CrPtNi3 (100) surface (C2/m), 12.7 Å film; HISS; density of states within about 0.2 eV of the Fermi level 0.590 states/eV per atom
Ag2ClF2 (001) surface (Fddd), 7.1 Å film; hybrid DFT (HSE06); density of states within about 0.2 eV of the Fermi level 0.292 states/eV per atom
Mg3AgCu2 (110) surface (P4/mmm), 8.8 Å film; DFT (r2SCAN) (remark: doubtful); density of states within about 0.2 eV of the Fermi level 0.377 states/eV per atom
D019 MoIr3 (10-10) surface, 14.2 Å film; DFT (PBEsol); density of states within about 0.2 eV of the Fermi level 0.759 states/eV per atom